Calculated properties

gaseous Ga(NHMe), name: (methylamido)gallium; G0W0@ωB97X-D3(BJ)//ωB97X-D3(BJ) (remark: not checked against measurements); binding energy of occupied level 8 (counted from the highest, with levels of like energy grouped): 25.6 eV; binding energy of occupied level 9 (counted from the highest, with levels of like energy grouped): 26.7 eV
gaseous GaMe2(OEt), name: ethoxodimethylgallium; G0W0@ωB97X-D3(BJ)//ωB97X-D3(BJ) (remark: not checked against measurements); binding energy of occupied level 8 (counted from the highest, with levels of like energy grouped): 15.4 eV; binding energy of occupied level 9 (counted from the highest, with levels of like energy grouped): 16.2 eV; binding energy of occupied level 10 (counted from the highest, with levels of like energy grouped): 19.9 eV; binding energy of occupied level 11 (counted from the highest, with levels of like energy grouped): 22.0 eV; binding energy of occupied level 12 (counted from the highest, with levels of like energy grouped): 22.2 eV; binding energy of occupied level 13 (counted from the highest, with levels of like energy grouped): 23.6 eV
gaseous ZnEt2(PMe3), name: diethyl(trimethylphosphine)zinc; G0W0@ωB97X-D3(BJ)//ωB97X-D3(BJ) (remark: not checked against measurements); binding energy of occupied level 8 (counted from the highest, with levels of like energy grouped): 13.7 eV; binding energy of occupied level 9 (counted from the highest, with levels of like energy grouped): 14.1 eV; binding energy of occupied level 10 (counted from the highest, with levels of like energy grouped): 14.2 eV; binding energy of occupied level 11 (counted from the highest, with levels of like energy grouped): 14.6 eV; binding energy of occupied level 12 (counted from the highest, with levels of like energy grouped): 14.6 eV; binding energy of occupied level 13 (counted from the highest, with levels of like energy grouped): 15.2 eV
gaseous InMe(OH)2, name: dihydroxo(methyl)indium; G0W0@ωB97X-D3(BJ)//ωB97X-D3(BJ) (remark: not checked against measurements); binding energy of occupied level 8 (counted from the highest, with levels of like energy grouped): 15.9 eV; binding energy of occupied level 9 (counted from the highest, with levels of like energy grouped): 22.4 eV; binding energy of occupied level 10 (counted from the highest, with levels of like energy grouped): 24.5 eV; binding energy of occupied level 11 (counted from the highest, with levels of like energy grouped): 24.8 eV; binding energy of occupied level 12 (counted from the highest, with levels of like energy grouped): 24.9 eV; binding energy of occupied level 13 (counted from the highest, with levels of like energy grouped): 29.7 eV
gaseous AlMe2(O2CH), name: (formato)dimethylaluminium; G0W0@ωB97X-D3(BJ)//ωB97X-D3(BJ) (remark: not checked against measurements); binding energy of occupied level 8 (counted from the highest, with levels of like energy grouped): 18.0 eV; binding energy of occupied level 9 (counted from the highest, with levels of like energy grouped): 21.3 eV; binding energy of occupied level 10 (counted from the highest, with levels of like energy grouped): 21.9 eV; binding energy of occupied level 11 (counted from the highest, with levels of like energy grouped): 31.4 eV; binding energy of occupied level 12 (counted from the highest, with levels of like energy grouped): 34.7 eV
gaseous SnCl3(OH), name: trichloro(hydroxo)tin; G0W0@ωB97X-D3(BJ)//ωB97X-D3(BJ) (remark: not checked against measurements); binding energy of occupied level 8 (counted from the highest, with levels of like energy grouped): 16.4 eV; binding energy of occupied level 9 (counted from the highest, with levels of like energy grouped): 18.3 eV; binding energy of occupied level 10 (counted from the highest, with levels of like energy grouped): 25.4 eV; binding energy of occupied level 11 (counted from the highest, with levels of like energy grouped): 26.1 eV; binding energy of occupied level 12 (counted from the highest, with levels of like energy grouped): 31.3 eV
gaseous Sb(NHMe)3, name: tris(methylamido)antimony; G0W0@ωB97X-D3(BJ)//ωB97X-D3(BJ) (remark: not checked against measurements); binding energy of occupied level 8 (counted from the highest, with levels of like energy grouped): 13.7 eV; binding energy of occupied level 9 (counted from the highest, with levels of like energy grouped): 14.1 eV; binding energy of occupied level 10 (counted from the highest, with levels of like energy grouped): 14.5 eV; binding energy of occupied level 11 (counted from the highest, with levels of like energy grouped): 14.8 eV; binding energy of occupied level 12 (counted from the highest, with levels of like energy grouped): 15.5 eV; binding energy of occupied level 13 (counted from the highest, with levels of like energy grouped): 16.2 eV